* W2AlGaSe8 in #8: PBEsol polycrystalline transverse sound velocity 2.152 km s⁻¹, θD from elastic constants 259.1 K
* RbKMgSnTe4 in #23: r²SCAN polycrystalline transverse sound velocity 1.574 km s⁻¹, θD from elastic constants 157.4 K
* Al6Sb5As in #189: r²SCAN polycrystalline transverse sound velocity 2.036 km s⁻¹, θD from elastic constants 241.6 K
* Ba2Ag4Sn2SeS5Te2 in #1: SevenNet-l3i5+D3(BJ) (machine-learned potential) polycrystalline transverse sound velocity 1.399 km s⁻¹, θD from elastic constants 156.9 K
* MnPdCo5Ni in #38: PET-OMat-S (machine-learned potential) polycrystalline transverse sound velocity 2.757 km s⁻¹, θD from elastic constants 403.0 K
* NiPd7Cu2 in #38: MACE-MPA-0 (machine-learned potential) polycrystalline transverse sound velocity 2.224 km s⁻¹, θD from elastic constants 305.4 K
* MoW3Ru10Cu2 in #44: PET-OMAD-S (machine-learned potential) polycrystalline transverse sound velocity 3.099 km s⁻¹, θD from elastic constants 431.9 K
* Co4CuPt3Ni6 in #1: MACE-MPA-0 (machine-learned potential) polycrystalline transverse sound velocity 2.786 km s⁻¹, θD from elastic constants 402.5 K
* SrPd3CuAg in P63/mmc: MACE-MPA-0 (machine-learned potential) polycrystalline transverse sound velocity 2.213 km s⁻¹, θD from elastic constants 274.3 K
* Li3Ca2Sc3 in #38: r²SCAN polycrystalline transverse sound velocity 2.482 km s⁻¹, θD from elastic constants 277.5 K
* HfScNi2Al10 in #139: PET-OMat-S (machine-learned potential) polycrystalline transverse sound velocity 3.712 km s⁻¹, θD from elastic constants 484.3 K
* Zn4STeSe2 in #6: SevenNet-l3i5 (machine-learned potential) polycrystalline transverse sound velocity 2.017 km s⁻¹, θD from elastic constants 233.0 K
* Sn2BiSbSe2S3 in #8: PET-OMAD-S+D3(BJ) (machine-learned potential) polycrystalline transverse sound velocity 1.845 km s⁻¹, θD from elastic constants 210.3 K
* Ag4Cu2Ni3 in Cm: EAM (force field) polycrystalline transverse sound velocity 1.695 km s⁻¹, θD from elastic constants 234.5 K
* Mg2CdHgSe4 in Cm: r²SCAN polycrystalline transverse sound velocity 1.776 km s⁻¹, θD from elastic constants 196.8 K
* InGaSbBi in #24: MACE-MPA-0 (machine-learned potential) polycrystalline transverse sound velocity 1.632 km s⁻¹, θD from elastic constants 167.4 K
* Pd8Bi3P in #8: PET-MAD-S 1.6 (machine-learned potential) (remark: doubtful: it relaxed to a cell whose proportions differ from the given one's by over 8%) polycrystalline transverse sound velocity 1.235 km s⁻¹, θD from elastic constants 159.0 K
* Ga2AlNP2 in #119: PBEsol polycrystalline transverse sound velocity 3.763 km s⁻¹, θD from elastic constants 485.6 K
* Mg2Hg2SeS3 in #6: PET-OMAD-S (machine-learned potential) polycrystalline transverse sound velocity 1.677 km s⁻¹, θD from elastic constants 193.4 K
* Hf2ZrTi3In2 in Fmmm: PET-OMat-S (machine-learned potential) polycrystalline transverse sound velocity 2.237 km s⁻¹, θD from elastic constants 273.7 K
* TiNiCo6 in Fm-3m: EAM (force field) polycrystalline transverse sound velocity 2.728 km s⁻¹, θD from elastic constants 399.3 K
* HfZr3Zn2In5 in Pm: r²SCAN polycrystalline transverse sound velocity 2.627 km s⁻¹, θD from elastic constants 316.3 K
* TiCo6Sn6 in #191: PBEsol polycrystalline transverse sound velocity 2.958 km s⁻¹, θD from elastic constants 395.3 K
* Ni2AuZn in #123: r²SCAN polycrystalline transverse sound velocity 2.349 km s⁻¹, θD from elastic constants 335.1 K